| Crystal | Space group | Case | Method | Result |
|---|---|---|---|---|
| (101)-oriented Y2Co2Cu surface | Immm | Cu-terminated, with Y beneath and, on the other side, Y-terminated, with 2 Co beneath | r2SCAN meta-GGA | average surface energy 1.54 J m⁻²; azimuthally averaged mean surface stress (tensile > 0) 2.2 N/m |
| (001)-oriented MgFeSn2O6 surface | P1 | Fe-terminated, with 3 O beneath and, on the other side, Mg-terminated, with 3 O beneath | r²SCAN+U | average surface energy 0.81 J m⁻²; azimuthally averaged mean surface stress (tensile > 0) -2.2 N/m |
| (101)-oriented K2NiF4-type distrontium ruthenate surface | - | terminated by a half layer of Sr, with O beneath | r2SCAN meta-GGA | average surface energy 1.25 J m⁻²; azimuthally averaged mean surface stress (tensile > 0) 0.7 N/m |
| (10-10)-oriented La6FeGe2S14 surface | P3 | S-terminated, with S, La, GeS, LaS, S, La, S, S and Fe beneath | r2SCAN meta-GGA | average surface energy 0.63 J m⁻²; azimuthally averaged mean surface stress (tensile > 0) 1.1 N/m |
| (132)-oriented MgCd4S5 surface | I-4 | MgCd4S5-terminated, with MgCd4S5 beneath | r²SCAN+rVV10 | average surface energy 0.63 J m⁻²; azimuthally averaged mean surface stress (tensile > 0) 0.1 N/m |
| (100)-oriented Bi2Cu2O2TeSe surface | P4mm | BiCuOTe-terminated, with BiCuOSe beneath and, on the other side, BiCuOSe-terminated, with BiCuOTe beneath | r2SCAN meta-GGA | average surface energy 0.42 J m⁻²; azimuthally averaged mean surface stress (tensile > 0) -0.3 N/m |
| (001)-oriented La5Gd3O12 surface | P1 | La3GdO6-terminated, with LaO2 and La2O beneath and, on the other side, LaO2-terminated, with O and 2 La beneath | r2SCAN meta-GGA | average surface energy 0.96 J m⁻²; energy of occupied surface states above the valence band maximum 0.27 eV; energy separation of unfilled surface states below the conduction-band bottom 0.66 eV; azimuthally averaged mean surface stress (tensile > 0) 0.4 N/m |
| Ba8HfTi7O24 | I4mm | (100) surface, ending in HfTi7O16 over Ba8O8 and, on the other side, ending in Ba8O8 over HfTi7O16 | r2SCAN meta-GGA | average surface energy 1.13 J m⁻²; energy of occupied surface states above the valence band maximum 0.88 eV; azimuthally averaged mean surface stress (tensile > 0) 1.9 N/m |
| (011)-oriented Cu2GeSeS2 surface | Imm2 | terminated by a half layer of Cu, with Se beneath and, on the other side, terminated by a half layer of Cu, with S beneath | r2SCAN meta-GGA | average surface energy 0.41 J m⁻²; azimuthally averaged mean surface stress (tensile > 0) -0.2 N/m |
| (001)-oriented calcium triphosphide surface | P-1 | P-terminated, with P beneath and, on the other side, Ca-terminated, with P beneath | r2SCAN meta-GGA | average surface energy 0.81 J m⁻²; azimuthally averaged mean surface stress (tensile > 0) 1.1 N/m |
| Pd8In2Se | P4/mmm | (101) surface, ending in Pd over Pd and, on the other side, ending in Pd over In | r2SCAN meta-GGA | average surface energy 1.33 J m⁻²; azimuthally averaged mean surface stress (tensile > 0) 1.0 N/m |
| (20-1)-oriented In3GaN4 surface | Cm | In-terminated, with N beneath | r2SCAN meta-GGA | average surface energy 1.95 J m⁻²; azimuthally averaged mean surface stress (tensile > 0) 0.4 N/m |
| Zr4NbC5 | I4/mmm | (101) surface, ending in half a plane of Zr over C, Zr, C, Zr, C and Nb and, on the other side, ending in half a plane of Zr over C, Zr, C and Nb | r2SCAN meta-GGA | average surface energy 3.39 J m⁻²; azimuthally averaged mean surface stress (tensile > 0) 0.5 N/m |
| orthorhombic CoSe2 | Pnnm | (110) surface, ending in half a plane of Se over Se and, on the other side, ending in half a plane of Se over Se and 2 Co | r2SCAN meta-GGA | average surface energy 0.64 J m⁻²; azimuthally averaged mean surface stress (tensile > 0) 2.9 N/m |
| MnFe3Si4 | R3 | (10-11) surface, ending in MnSi over FeSi and, on the other side, ending in Fe over Si | r2SCAN meta-GGA | average surface energy 1.95 J m⁻²; azimuthally averaged mean surface stress (tensile > 0) 1.5 N/m |
| (101)-oriented Y2NbRu2 surface | Immm | Nb-terminated, with Y beneath and, on the other side, Y-terminated, with 2 Ru beneath | r2SCAN meta-GGA | average surface energy 1.86 J m⁻²; azimuthally averaged mean surface stress (tensile > 0) 1.8 N/m |
| (111)-oriented half-Heusler YbPtSb surface | - | Sb-terminated, with Pt beneath and, on the other side, Yb-terminated, with Pt beneath | r2SCAN meta-GGA | average surface energy 1.20 J m⁻²; azimuthally averaged mean surface stress (tensile > 0) 0.2 N/m |
| (101)-oriented Mg6CrVO8 surface | P4/mmm | MgCrO2-terminated, with Mg2O2 beneath and, on the other side, Mg2O2-terminated, with MgVO2 beneath | r2SCAN meta-GGA | average surface energy 1.52 J m⁻²; azimuthally averaged mean surface stress (tensile > 0) 2.6 N/m |
| (110)-oriented YNiB4 surface | I4/mmm | B-terminated, with B and Y beneath and, on the other side, Ni-terminated, with B beneath | r2SCAN meta-GGA | average surface energy 2.51 J m⁻²; azimuthally averaged mean surface stress (tensile > 0) 1.4 N/m |
| (110)-oriented Mg2SnSiAs4 surface | I-4 | MgSiAs2-terminated, with As beneath and, on the other side, As-terminated, with MgSn beneath | r²SCAN+rVV10 | average surface energy 0.81 J m⁻²; energy separation of unfilled surface states below the conduction-band bottom 0.55 eV; azimuthally averaged mean surface stress (tensile > 0) 0.7 N/m |
| Ca11Si4O18S | I4/mmm | (101) surface, ending in CaS over Ca and, on the other side, ending in Ca over 2 O | r2SCAN meta-GGA | average surface energy 1.13 J m⁻²; energy of occupied surface states above the valence band maximum 0.51 eV; energy separation of unfilled surface states below the conduction-band bottom 0.73 eV; azimuthally averaged mean surface stress (tensile > 0) 0.1 N/m |
| (111)-oriented BaCu3InS4 surface | Ama2 | Cu-terminated, with S beneath and, on the other side, Cu-terminated, with 2 S beneath | r2SCAN meta-GGA | average surface energy 0.52 J m⁻²; azimuthally averaged mean surface stress (tensile > 0) 0.8 N/m |
| Mn5Ge | Cmmm | (110) surface, ending in Mn over Mn, Mn and Ge and, on the other side, ending in Mn over Mn and Ge | r2SCAN meta-GGA | average surface energy 1.72 J m⁻²; azimuthally averaged mean surface stress (tensile > 0) 0.4 N/m |
| Ba3Sc2HfO9 | P-3m1 | (0001) surface, ending in BaO3 over Sc and, on the other side, ending in Sc over BaO3 | r2SCAN meta-GGA | average surface energy 1.44 J m⁻²; azimuthally averaged mean surface stress (tensile > 0) 0.2 N/m |